Compound, Case, Functional, Remark, Result
(111) surface of silicon with every outermost atom terminated by a single hydrogen atom, "etch step (*Si)SiH3 + H(g) → *Si• + SiH4(g) (H• breaking the last Si-Si back bond), in-plane cell area of 1.15 nm²", r2SCAN+rVV10, "its k-points omit Γ, so the gap may be too wide", "pre-reaction highest occupied energy level of the slab with respect to vacuum -5.05 eV; lowest unoccupied orbital energy of the initial slab on the absolute vacuum scale -3.62 eV; vacuum-referenced energy of the slab's highest occupied state after reaction and desorption of any volatile product -5.06 eV; vacuum-aligned lowest unoccupied level of the product slab, free of gaseous products -3.96 eV"
(101) surface of α-cristobalite SiO₂ with 4.9 single Si-OH groups per nm², "inhibitor layer of (dimethylamino)trimethylsilane (bound by SiMe3(NMe2) + H* → SiC3H9* + C2H7N), 1.63 nm² supercell, coverage of 0.6 molecules/nm²", r2SCAN+rVV10, -, highest occupied level of the slab relative to vacuum -7.34 eV; lowest unoccupied level of the slab relative to vacuum -1.37 eV
a-Si₃N₄ surface model with 4.3 NH₂ sites and 4.3 NH sites per nm², "etch step (*N)2SiF2 + H2O(g) → (*N)SiF2(OH) + *NH (H2O breaking the Si-N back bond; once the site has reacted with 1 HF), cleavage of the 1.72 Å bond of the Si initially coordinated by F at 1.59 and 1.60 Å and N at 1.72 and 1.73 Å, cell area 1.16 nm²", r2SCAN+rVV10, "one patch of a glass that a learned potential made; one site of one small amorphous model; the surface is metastable, as it has a lower form", pre-reaction highest occupied energy level of the slab with respect to vacuum -5.00 eV; lowest unoccupied orbital energy of the initial slab on the absolute vacuum scale -1.09 eV